DFT results

Within rev-vdW-DF2//r2SCAN+rVV10, the reaction HfCp(NMe2)3 → Hf(C5H5)(NMe2)2* + NMe2* (HfCp(NMe2)3 = (cyclopentadienyl)tris(dimethylamido)hafnium) at a full inhibitor layer of (dimethylamino)trimethylsilane (bound by SiMe3(NMe2) → SiC5H14N* + ½ H2; 1.9 per nm²) on clean Ru(0001) (1.57 nm² cell) (remark: not checked against measurements; the inhibitors move aside, over an unknown barrier) is found to have a ΔE_rxn (separated reactants → adsorbed products) of 1.04 eV.